First-principles data

compound & space group & functional & volume per atom [Å³ per atom] \\
\hline
trigonal PtTh2NCl & No. 164 & r2SCAN+rVV10 & 24 \\